Calculated properties

Calculations on Mg2Na3SbO6 (space group C2/m, No. 12) with the study of doping limits (r2SCAN, against HSE06's band edges) yield a lowest Fermi level attainable by p-type doping, referenced to the VBM of 0.68 eV and an n-type Fermi-level limit below EC of 0.79 eV.

With r2SCAN with spin-orbit coupling, ΔSCF scaled to measurement, we obtain for LuNa3Br6 (space group C2, No. 5) an E_abs(Bi³⁺, A band) of 3.30 eV.

With r²SCAN, we obtain for the point defect H_i in Ir3PaB2 (space group P6/mmm, No. 191) an E_bind (single H interstitial) of -0.92 eV, a partial atomic volume of a single added H atom of 2.7 Å^3 and a change in total magnetic moment of the cell on adding one H atom of -0.50 μB.

With r2SCAN+rVV10, we obtain for CsN3(011) (space group Pnma, No. 62) a VBM depth below vacuum of 5.1 eV.